DFT results

| crystal | case | functional | remark | result |
|---|---|---|---|---|
| clean Cu(111) single-crystal surface | ordered monolayer of the carboxylic acid C8H8O2 (R-COOH → RCOO* + ½ H2, R = benzyl), Γ = 5.21 molecules nm⁻², 2/cell | rev-vdW-DF2 | - | mean number of bonds to the surface 2 per molecule; mean bond length from the molecule's O to the surface's Cu 2.01 Å |
| a-InGaZnO (In:Ga:Zn = 1:3:2) | O atom (bonded to 1 In and 2 Ga at 1.86 to 2.24 Å), sample 8, generated by quenching, no defect introduced | LAK on r²SCAN geometries | such values missed their lab check; a learned potential made the glass | quadrupole coupling C_Q of ¹⁷O 3.44 MHz |
| Si-O bond breaking by H3PO4(aq) in SiO2 modeled as a Si(OH)F2-OSiH3 cluster | no additional explicit waters, 1 M etchant, associative pathway | PBE0-D3(BJ)/SMD//B3LYP-D4 | this method missed its lab check | Gibbs energy barrier at 25 °C (largest rise from the reactants or any minimum reached first) 53.9 kJ/mol; log10 of the Eyring rate per bond in s⁻¹ (25 °C, 1 mol/L of etchant) 3.3 |
| surface of dried amorphous SiO2, with exposed Si atoms under strain and 1.4 free OH per square nanometre | C atom (bonded to 3 H and C; 1.1 Å above the adsorbate-free surface's top heavy atom; one of 2 alike) of intact adsorbed SiH2(NEt2)2, adsorbed at a surface density of 0.69 × 10¹⁴ per cm² | HSE06 ΔSCF on r²SCAN+rVV10 geometries | not checked against measurements; one small patch, and a learned potential made the glass; the surface is metastable, as it has a lower form; at best metastable, as a reacted form is lower | core-level C 1s binding-energy shift (relative to C bonded to 3 H and C in gaseous SiH2(NEt2)2) 0.50 eV |